NbTiO4 [I-4m2, tetragonal], (001) plane strained biaxially by +3.6% by DFT (PBE) -> relative change in the (001) interplanar spacing -4.617 %
GaSc2YN4 [P4/mmm, tetragonal], (001) plane strained biaxially by -0.75% by DFT (PBE) -> relative change in the (001) interplanar spacing 0.531 %
Ti2ZrPb3O9 [P4mm, tetragonal], (001) plane strained biaxially by +2% by DFT (PBEsol) -> relative change in the (001) interplanar spacing -2.933 %
AlInSb2 [I-42d, tetragonal], (001) plane strained biaxially by +3% by DFT (PBEsol) -> relative change in the (001) interplanar spacing -3.232 %
famatinite Cu3SbS4 [I-42m], +2% biaxial strain in the (001) plane by DFT (r2SCAN) -> relative change in the (001) interplanar spacing -2.608 %
Cu2Ca3O4Cl2 [I4/mmm, tetragonal], (001) plane strained biaxially by -0.5% by DFT (PBE) -> relative change in the (001) interplanar spacing 1.060 %
RuCu2Al6 [I4/mmm], +1.5% biaxial strain in the (001) plane by DFT (PBEsol) -> relative change in the (001) interplanar spacing -1.440 %
SnTiSr2O6 [P4mm, tetragonal], (001) plane strained biaxially by +2.25% by DFT (LDA) -> relative change in the (001) interplanar spacing -1.520 %
rutile MgF2 [P42/mnm], -1.5% biaxial strain in the (001) plane by DFT (PBE) -> relative change in the (001) interplanar spacing 0.973 %
CuAu-I-type Ga2AsSb, (001) plane strained biaxially by +1% by DFT (PBEsol) -> relative change in the (001) interplanar spacing -1.001 %
Ni9Fe2Mn [P4/mmm, tetragonal], (001) plane strained biaxially by +1.5% by DFT (PBEsol) -> relative change in the (001) interplanar spacing -1.711 %
Al2Os [I4/mmm, tetragonal], (001) plane strained biaxially by -0.8% by DFT (PBE) -> relative change in the (001) interplanar spacing 0.571 %
Fe13Mn3 [P4/mmm], -1.5% biaxial strain in the (001) plane by DFT (PBEsol) -> relative change in the (001) interplanar spacing 1.876 %
AlRu2Mn [I4/mmm, tetragonal], (001) plane strained biaxially by -2% by DFT (PBEsol) -> relative change in the (001) interplanar spacing 1.897 %
CdSn3Cu2O6 [P4mm], -0.75% biaxial strain in the (001) plane by PBE+D3(BJ) -> relative change in the (001) interplanar spacing 1.025 %
Tl2MnGeTe4 [I-42m], -1.2% biaxial strain in the (001) plane by DFT (PBEsol) -> relative change in the (001) interplanar spacing 0.823 %
Nb2W2Mo [I4/mmm], +3% biaxial strain in the (001) plane by DFT (LDA) -> relative change in the (001) interplanar spacing -2.099 %
SnTiBa2O6 [P4/mmm, tetragonal], (001) plane strained biaxially by +2% by DFT (r2SCAN) -> relative change in the (001) interplanar spacing -1.257 %
Al3YLa2O9 [P4/mmm, tetragonal], (001) plane strained biaxially by +1.5% by DFT (r2SCAN) -> relative change in the (001) interplanar spacing -1.038 %
Al2MgS2Se2 [I41md, tetragonal], (001) plane strained biaxially by +3.6% by DFT (PBEsol) -> relative change in the (001) interplanar spacing -5.002 %
NbTaCN [P4/mmm, tetragonal], (001) plane strained biaxially by -2.4% by DFT (r2SCAN) -> relative change in the (001) interplanar spacing 1.015 %
Li2TaNbO6 [I4mm], -0.75% biaxial strain in the (001) plane by DFT (PBEsol) -> relative change in the (001) interplanar spacing 0.782 %
BiYSbO4Br [I4/mmm, tetragonal], (001) plane strained biaxially by -0.75% by DFT (PBEsol) -> relative change in the (001) interplanar spacing 0.668 %
Zr2LaKO6 [I-42m, tetragonal], (001) plane strained biaxially by -1.2% by DFT (r2SCAN) -> relative change in the (001) interplanar spacing 0.831 %
T2-Mo5B2Si, (001) plane strained biaxially by -1.2% by DFT (r2SCAN) -> relative change in the (001) interplanar spacing 1.144 %
MnMg4O5 [I4/mmm, tetragonal], (001) plane strained biaxially by +1% by DFT (PBEsol) -> relative change in the (001) interplanar spacing -0.744 %
Gd2SiMoO8 [I-4], +1.5% biaxial strain in the (001) plane by DFT (PBEsol) -> relative change in the (001) interplanar spacing -1.256 %
SnSiO4 [I41md, tetragonal], (001) plane strained biaxially by +2.4% by DFT (r2SCAN) -> relative change in the (001) interplanar spacing -1.147 %
MoW3O12 [P4mm, tetragonal], (001) plane strained biaxially by -0.8% by DFT (PBE) -> relative change in the (001) interplanar spacing 1.025 %
HgCdSe2 [P-4m2, tetragonal], (001) plane strained biaxially by -1% by DFT (PBEsol) -> relative change in the (001) interplanar spacing 1.476 %
Ni6CoMn [P4/mmm, tetragonal], (001) plane strained biaxially by +4.5% by DFT (PBE) -> relative change in the (001) interplanar spacing -5.231 %
InPd5As [P4/mmm, tetragonal], (001) plane strained biaxially by +2% by DFT (PBE) -> relative change in the (001) interplanar spacing -1.993 %